D1a WNi4 / PBEsol+SOC / density of states N(E) averaged over approximately EF ± 0.4 eV: 1.000 states/eV per atom
Hf6N2O (space group No. 162), Vac(N)^{0} defect, relative to the pure elements, supercell of 27 atoms / SevenNet-l3i5 (machine-learned potential) / defect formation energy: 3.39 eV
Sr4Mn3ReSi4 (space group No. 121) / DFT (r2SCAN) (remark: doubtful: the cell and its end members may not have kept one structure) / mixing enthalpy with respect to P4/nmm SrMnSi and P4/nmm SrReSi: -70.66 meV atom⁻¹
Sr2LaAg6, film with its surfaces parallel to the (10-10) planes, approximately 14 Å in thickness, {11-20}-oriented with respect to the parent hexagonal axes / vdW-DF3-opt1 / workfunction: 3.45 eV